HSE predicts that a neutral Ag vacancy in RbAgI2 (space group I-4m2) (36-atom cell, from the pure elements) (remark: doubtful: it includes the strain energy of another functional's geometry) has a formation enthalpy of 1.82 eV.
GGA-PBEsol predicts that a neutral P vacancy (9-fold site) in YRu6P4 (space group P-6m2) (33-atom cell, from the pure elements) has a formation enthalpy of 5.65 eV.
MACE-MPA-0 (machine-learned potential) gives Zn_Pt[0] (12-fold site) in Pt7ZnSi2 (space group I4/mmm) (30-atom supercell, referenced to the pure elements) a formation enthalpy of -0.53 eV.
optB86b-vdW predicts that Te_Se[0] (site 7 of 7) in Ga7AlTeSe7 (space group P3m1) (48-atom supercell, referenced to the pure elements) (remark: doubtful: it includes the strain energy of another functional's geometry) has a formation enthalpy of 0.60 eV.
HSE gives a neutral S interstitial in CdZn4SSe4 (space group I-4m2) (30-atom cell, from the pure elements) (remark: doubtful: it includes the strain energy of another functional's geometry) a formation enthalpy of 1.70 eV.
GGA-PBEsol predicts that V_Mg[0] (next to 9 Mg and 3 Ni) in Mg5Ni (space group P-62m) (supercell of 36 atoms, under nickel-rich conditions) has a formation enthalpy of 1.06 eV.
LDA gives W_Pt[0] (next to 9 Pt and 3 W) in WPt5 (space group R32) (supercell of 24 atoms, under platinum-rich conditions) (remark: doubtful: it includes the strain energy of another functional's geometry) a formation enthalpy of 1.34 eV.
r2SCAN+rVV10 gives Ga_S[0] in In3GaTe3S (space group Cm) (32-atom supercell, referenced to the pure elements) a formation enthalpy of 1.60 eV.